First-principles data

According to DFT-r2SCAN, Nb4C5 in I4/m (on the lattice of Nb4N5) has a density of states within about 0.2 eV of the Fermi energy of 0.378 states/eV per atom.
At the DFT-PBEsol level, Sn2Ge3Se5 in Immm (-1.5% biaxial strain in the (001) plane) shows an atomic volume of 23 Å³/atom.
According to B3PW91, Ga4Al4Se7S in P3m1, no. 156 (under 4.5 GPa pressure) has a computed E_g (direct) of 2.490 eV.
According to DFT-HSE06, Li2CaGe in Fm-3m, no. 225 has an atomic volume of 18 Å³/atom.
According to MACE-MPA-0 (machine-learned potential), BaAuZn2Ge in I4mm, no. 107 has an atomic volume of 23 Å³/atom.
At the DFT-r2SCAN level, Nb4InGaC2 in P-6m2, no. 187 shows a ΔH_f of -0.6 eV atom⁻¹.
At the DFT-r2SCAN level, CuMnZrS4 in Imma, no. 74 shows a density of states within about 0.4 eV of the Fermi energy of 0.291 states/eV per atom, a spin polarization ratio near the Fermi energy of 88.21 % and a maximum site-projected spin moment of 3.962 Bohr magnetons.
According to rev-vdW-DF2+SOC, manganese disulfide in P-3m1, no. 164 (biaxially strained by +3.6% in the (0001) plane) has a density of states within about 0.2 eV of the Fermi energy of 0.483 states/eV per atom, a maximum site-projected spin moment of 2.870 Bohr magnetons and a highest atom-resolved orbital moment m_L in absolute value of 0.002 Bohr magnetons. Measurements on unstrained MnS2 (Pa-3) find an ordered moment of 5 μB (for Mn, 4.2 K).
According to DFT-r2SCAN, Ni3Sn2Sb in Cmcm has a density of states within about 0.4 eV of the Fermi energy of 0.456 states/eV per atom.
At the DFT-r2SCAN level, Hf3Fe2Ni in I4/mmm shows a density of states within about 0.4 eV of the Fermi energy of 0.652 states/eV per atom.
According to DFT (LDA), UCoP2 in P4/nmm (remark: doubtful) has an atomic volume of 15 Å³/atom.
According to evGW0@r2SCAN, GeI3 in R-3, no. 148 (biaxially strained by +3% in the (10-10) plane) has a computed E_g (direct) of 4.469 eV.
According to DFT-HSE06, Ga2NSb in P3m1, no. 156 has an atomic volume of 19 Å³/atom.
At the DFT-r2SCAN level, Li3AuI4 in Amm2 (on the lattice of Li3AgI4) shows an electron effective mass of 0.27 m_0.
According to WC, CdZn5S6 in R3 (+3% uniaxial strain along [11-20]) has an electron effective mass of 0.16 m_0.
At the BEEF-vdW level, In2TiFCl4 in P4/mmm, no. 123 shows a computed band-gap energy of 0.0 eV.
At the PET-OMat-S (machine-learned potential) level, Co4CuSe8 in F-43m (-1.2% uniaxial strain along [001]) shows an atomic volume of 19 Å³/atom.
According to DFT-PBEsol, Zr4HfCrN6 in C2/m, no. 12 has a polycrystalline longitudinal sound velocity of 6.199 km s⁻¹, an isotropic aggregate V_S of 3.519 km s⁻¹ and a Debye temperature from elastic constants of 501.6 K.
According to SevenNet-l3i5 (machine-learned potential), Gd2CN2O2 in P-3m1 (+1.6% biaxial strain in the (0001) plane) has an atomic volume of 15 Å³/atom.
According to HISS+SOC, GaBNAs in Cmm2, no. 35 has a computed E_g (direct) of 1.605 eV.
According to PBEsol+DMFT, HfPd8 in I4/mmm, no. 139 has a largest long-lived d-shell local moment in the paramagnetic state of 0.043 Bohr magnetons, a largest instantaneous d-shell magnetic moment of 0.703 Bohr magnetons and a ratio of the quasiparticle effective mass to the band mass of 1.081.
According to DFT-r2SCAN, V4Mo3Co in P4/mmm, no. 123 (remark: doubtful: two programs disagree under PBEsol) has a refractive index n (λ = 589 nm) of 3.633, an Im(ñ) at 589 nm of 3.974 and an Im(ñ) at 193 nm of 2.800.
According to PET-MAD-S 1.6 (machine-learned potential), Na2CaBe2F8 in R-3m has a lowest Γ-point phonon frequency excluding acoustic modes (imaginary reported as negative) of -74.24 cm-1.
According to DFT-r2SCAN, Rb2CaMgSb2 in P-4m2, no. 115 (uniaxially strained by -0.5% along [001]) (remark: doubtful) has a hole eff. mass (directional harmonic avg.) of 0.892 m_0.